With a mean-field microkinetic model on rev-vdW-DF2 (worse than guessing on published processes), we obtain for Ir grown on Ir(111) by thermal ALD from consecutive (EtCp)Ir(CO)2, O2 and H2 pulses (doses: 10 Pa for 2 s then 100 Pa for 10 s then 100 Pa for 10 s, with 5 s purges) (remark: this model missed its lab check; the precursor already loosens a ligand as it lands; the model has no sink for the precursor's carbon, so any that stays limits growth; by-products leave only because the model's crowding weakens their binding; self-limited growth) a net Ir deposition per ALD cycle at 300 °C of 12 atoms/nm².